compound, space group, system, functional, remark, result
amorphous SiO2 with 4.1 OH per nm², -, "band of the antisymmetric N-C stretch of CH3 bonded to N (mixed with the rock of CH3 bonded to N; one mode per cell) at the reacting site after the step O-H* + O-Hf(C5H5)(NMe2)2* → (O)2Hf(C5H5)(NMe2)* + HNMe2 (earlier: HfCp(NMe2)3 binds at O-H and loses NMe2 as HNMe2), 1.5 nm² cell", r2SCAN+rVV10, "not checked against measurements; one small patch, and a learned potential made the glass; the product may have lower forms", "infrared intensity (per cell, field normal to the surface) 2.7 km/mol"
an isolated pair of neutral Rb and Ag atoms, -, "lowest electronic state found, spin-unrestricted", scalar-relativistic LDA, unlike r2SCAN's, net number of unpaired spins (0.6 Å apart) 0.00; net number of unpaired spins (0.7 Å apart) 0.00
amorphous Al2O3 with 7.2 OH per nm², -, "Mo(CO)6 adsorbed on a full inhibitor layer of methanesulfonic acid (bound by MeSO3H + OH* → CH3SO3* + H2O; 3.6 per nm²), less one molecule per cell,, 1.11 nm² cell", transition-state theory on optB88-vdW//r2SCAN+rVV10, not checked against measurements; one patch of a glass that a learned potential made; the slab has a lower form; with estimated vibrations, Arrhenius activation energy of molecular desorption (250 °C) 0.72 eV; log10 of the rate constant of molecular desorption in s⁻¹ (150 °C) 7.8; log10 of the rate constant of molecular desorption in s⁻¹ (250 °C) 9.5; log10 of the rate constant of molecular desorption in s⁻¹ (350 °C) 10.6
zb-Ga₀.₇₅Sc₀.₂₅N:La with La on 8.33% of cation sites, -, "fully relaxed, single Ga₃₂Sc₁₂La₄N₄₈ SQS", r²SCAN, not checked against measurements, energy relative to the wurtzite phase 60.1 meV per formula unit
InAl7N8, Cm, "C on In's site, an ordered alloy", DD-RSH-CAM, a charge may not be stable; this method missed its lab check on levels, zero phonon line (hole capture at charge 0) 4.35 eV; relaxation energy (hole capture at charge 0) 1.27 eV; mean phonon energy (hole capture at charge 0) 79 meV; lower bound on the Huang Rhys factor (hole capture at charge 0) 16.1; classical barrier to nonradiative capture (hole capture at charge 0) 1.87 eV; emission peak if radiative (hole capture at charge 0) 3.08 eV
the gas-phase dissociative ionization e⁻ + OEt → HCHO + CH3⁺ + 2 e⁻, -, parent molecule: ethoxyl radical, PBE0-D3(BJ)//ωB97X-D3(BJ), not checked against measurements; a structure keeps a stray imaginary mode, thermochemical threshold energy at 0 K 10.75 eV
Mo₃Al, #223, silicon replacing molybdenum, GGA-PBEsol, not checked against measurements, "formation energy relative to that of Si's most stable site (extreme Mo-rich limit, where a native defect costs no energy) 3.31 eV; formation energy relative to that of Si's most stable site (extreme Al-rich limit, where a native defect costs no energy) 0.59 eV; formation energy relative to that of Si's most stable site (chemical potentials midway between their two extremes) 1.95 eV"
gas-phase DI process e⁻ + Te(SH)₂ → 2e⁻ + Te(SH)⁺ + SH, -, -, r2SCAN-D4//ωB97X-D3(BJ), not checked against measurements; a ground state's spin is unsure, thermochemical threshold energy at 0 K 10.61 eV